DFT results

Within HSE06, neutral Al(i) in Al4Zn3Sr2Si in P-4m2, No. 115 (30-atom simulation cell, with respect to the elemental phases) (remark: doubtful: it includes the strain energy of another functional's geometry) is found to have an energy of formation of 3.40 eV. Neutral V(P) (site 5 of 7) in Ga4B3P7 in Cm, No. 8 (42-atom simulation cell, with respect to the elemental phases) was studied in PBEsol+D3 (remark: doubtful: it includes the strain energy of another functional's geometry), where its energy of formation equals 2.87 eV. Within r2SCAN, a neutral Hf vacancy (site 3 of 3) in Hf5Ru6Sn in Immm (24-atom cell, from the pure elements) is found to have an energy of formation of 5.30 eV. Within r2SCAN+D3(BJ), neutral S(Se) (next to 3 Hf) in TaHfS2Se2 in P3m1, No. 156 (24-atom simulation cell, with respect to the elemental phases) is found to have an energy of formation of -0.59 eV.